one adsorbed H atom on an Ag(111) substrate by transition-state theory on PBEsol with r2SCAN+rVV10's prefactor (remark: the same calculation in r2SCAN+rVV10 missed its lab check on barriers; only a scale, as the barrier is under 3 kT) -> surface-diffusion hop rate per path, lowest-barrier direction, 250 °C 8.3e+11 s⁻¹, surface-diffusion hop rate per path, lowest-barrier direction, 400 °C 1.5e+12 s⁻¹
one adsorbed Ir atom on an Cu(100) substrate by transition-state theory on RPBE with r2SCAN+rVV10's prefactor (remark: the same calculation in r2SCAN+rVV10 missed its lab check on barriers) -> surface-diffusion hop rate per path, lowest-barrier direction, 25 °C 7e-07 s⁻¹, surface-diffusion hop rate per path, lowest-barrier direction, 100 °C 0.0039 s⁻¹, surface-diffusion hop rate per path, lowest-barrier direction, 250 °C 73 s⁻¹, surface-diffusion hop rate per path, lowest-barrier direction, 400 °C 17000 s⁻¹
one adsorbed Au atom on an W(110) substrate by transition-state theory on RPBE with r2SCAN+rVV10's prefactor (remark: the same calculation in r2SCAN+rVV10 missed its lab check on barriers) -> surface-diffusion hop rate per path, lowest-barrier direction, 25 °C 6e+08 s⁻¹, surface-diffusion hop rate per path, lowest-barrier direction, 100 °C 2.6e+09 s⁻¹, surface-diffusion hop rate per path, lowest-barrier direction, 250 °C 1.4e+10 s⁻¹, surface-diffusion hop rate per path, lowest-barrier direction, 400 °C 3.5e+10 s⁻¹
a single Hf adatom on bare TiN(100) by transition-state theory on r2SCAN+rVV10 (remark: this method missed its lab check on barriers; the program warned about an electronic state) -> surface-diffusion hop rate per path, lowest-barrier direction, 25 °C 2.1e+06 s⁻¹, surface-diffusion hop rate per path, lowest-barrier direction, 100 °C 2.9e+07 s⁻¹, surface-diffusion hop rate per path, lowest-barrier direction, 250 °C 5.8e+08 s⁻¹, surface-diffusion hop rate per path, lowest-barrier direction, 400 °C 3.1e+09 s⁻¹
a single F adatom on Ru(0001) by transition-state theory on RPBE with r2SCAN+rVV10's prefactor (remark: the same calculation in r2SCAN+rVV10 missed its lab check on barriers; only a scale, as the barrier is under 3 kT) -> surface-diffusion hop rate per path, lowest-barrier direction, 25 °C 2.2e+11 s⁻¹, surface-diffusion hop rate per path, lowest-barrier direction, 100 °C 3.8e+11 s⁻¹, surface-diffusion hop rate per path, lowest-barrier direction, 250 °C 7e+11 s⁻¹, surface-diffusion hop rate per path, lowest-barrier direction, 400 °C 9.9e+11 s⁻¹
one ruthenium adatom on a 1×1 commensurate copper overlayer two atomic layers thick on Co(0001) by transition-state theory on r2SCAN+rVV10 with RPBE's prefactor (remark: not checked against measurements; the added element's arrangement is assumed; only a scale, as the barrier is under 3 kT) -> surface-diffusion hop rate per path, lowest-barrier direction, 25 °C 5.7e+11 s⁻¹, surface-diffusion hop rate per path, lowest-barrier direction, 100 °C 7.2e+11 s⁻¹, surface-diffusion hop rate per path, lowest-barrier direction, 250 °C 9.4e+11 s⁻¹, surface-diffusion hop rate per path, lowest-barrier direction, 400 °C 1.1e+12 s⁻¹
a single W adatom on one layer of pseudomorphic Nb on Ta(110) by transition-state theory on r2SCAN+rVV10 (remark: not checked against measurements; the added element's arrangement is assumed) -> surface-diffusion hop rate per path, lowest-barrier direction, 25 °C 360 s⁻¹, surface-diffusion hop rate per path, lowest-barrier direction, 100 °C 31000 s⁻¹, surface-diffusion hop rate per path, lowest-barrier direction, 250 °C 5e+06 s⁻¹, surface-diffusion hop rate per path, lowest-barrier direction, 400 °C 8.4e+07 s⁻¹
a single F adatom on monolayer WSe2 by transition-state theory on rev-vdW-DF2 with r2SCAN+rVV10's prefactor (remark: the same calculation in r2SCAN+rVV10 missed its lab check on barriers; only a scale, as the barrier is under 3 kT) -> surface-diffusion hop rate per path, lowest-barrier direction, 100 °C 3.9e+11 s⁻¹, surface-diffusion hop rate per path, lowest-barrier direction, 250 °C 8e+11 s⁻¹, surface-diffusion hop rate per path, lowest-barrier direction, 400 °C 1.2e+12 s⁻¹
one adsorbed W atom on an Rh(100) substrate by transition-state theory on PBEsol with r2SCAN+rVV10's prefactor (remark: the same calculation in r2SCAN+rVV10 missed its lab check on barriers; the adatom is metastable, as it's lower once it enters or rearranges the surface) -> surface-diffusion hop rate per path, lowest-barrier direction, 25 °C 1.3e-15 s⁻¹, surface-diffusion hop rate per path, lowest-barrier direction, 100 °C 3.9e-10 s⁻¹, surface-diffusion hop rate per path, lowest-barrier direction, 250 °C 0.00068 s⁻¹, surface-diffusion hop rate per path, lowest-barrier direction, 400 °C 2.0 s⁻¹
a single W adatom on one layer of pseudomorphic Pd on Mo(110) by transition-state theory on r2SCAN+rVV10 (remark: not checked against measurements; the adatom is metastable, as it's lower once it enters or rearranges the surface; the added element's arrangement is assumed) -> surface-diffusion hop rate per path, lowest-barrier direction, 25 °C 0.0018 s⁻¹, surface-diffusion hop rate per path, lowest-barrier direction, 100 °C 2.4 s⁻¹, surface-diffusion hop rate per path, lowest-barrier direction, 250 °C 8600 s⁻¹, surface-diffusion hop rate per path, lowest-barrier direction, 400 °C 810000 s⁻¹
single Pd adatom on 1L-MoS$_2$ by transition-state theory on PBEsol with r2SCAN+rVV10's prefactor (remark: the same calculation in r2SCAN+rVV10 missed its lab check on barriers) -> surface-diffusion hop rate per path, lowest-barrier direction, 25 °C 14000 s⁻¹, surface-diffusion hop rate per path, lowest-barrier direction, 100 °C 690000 s⁻¹, surface-diffusion hop rate per path, lowest-barrier direction, 250 °C 6e+07 s⁻¹, surface-diffusion hop rate per path, lowest-barrier direction, 400 °C 7.2e+08 s⁻¹
a single Pt adatom on Pt(111) with a quarter monolayer of O by transition-state theory on r2SCAN+rVV10 (remark: not checked against measurements; the adatom is metastable, as it's lower once it enters or rearranges the surface; the program warned about an electronic state; the added element's arrangement is assumed; the prefactor is assumed, and may be tenfold off) -> surface-diffusion hop rate per path, lowest-barrier direction, 25 °C 3.1 s⁻¹, surface-diffusion hop rate per path, lowest-barrier direction, 100 °C 1100 s⁻¹, surface-diffusion hop rate per path, lowest-barrier direction, 250 °C 1.1e+06 s⁻¹, surface-diffusion hop rate per path, lowest-barrier direction, 400 °C 5e+07 s⁻¹